DFT results

r2SCAN+U gives Nb2O9V4 (Pbcn) a formation energy per atom of -2.6 eV atom⁻¹.
Boltzmann equation in r2SCAN+rVV10 gives Ba2HgSe3 (Pnma) (temperature: 300) a direction-averaged lattice contribution to the thermal conductivity at 300 K from Boltzmann transport theory at the r2SCAN level of 0.96 W/(m·K), a r2SCAN BTE phonon thermal conductivity κph in the direction of poorest heat conduction at 300 K of 0.76 W/(m·K), a ratio of maximum to minimum directional lattice thermal conductivity at 300 K from the Boltzmann transport equation with the r2SCAN functional of 1.60, a mean fractional phonon linewidth ⟨Γ/ω⟩ at T = 300 K from vdW-corrected r²SCAN of 2.8 % and an off-diagonal share of the phonon thermal conductivity at 300 K (r2SCAN including dispersion interactions) of 14 %.